Within DFT-r2SCAN, TaVMo₂B₄ (Amm2, orthorhombic) is found to have a states at the Fermi level of 0.44 per eV per atom.
Within r²SCAN+U, Ba2PuO2(AsO4)2 (C2/m) is found to have a net moment of 0.1 μB per atom.
Measurements on La4Si2O7Se3 (I41/amd) find a density of 5.753 g/cm³ (tetragonal, calculated from X-ray cell). La₄Si₂O₇Se₃ (I4₁/amd, tetragonal) was studied in DFT-r2SCAN, where its energy above hull equals 0.0 meV/atom, its cohesive energy equals 6.44 eV/atom and its density equals 5.71 g/cm³.
Within DFT-r2SCAN, YCrNpO₆ (P3̄1c, trigonal) is found to have a magnetisation of 0.40 T.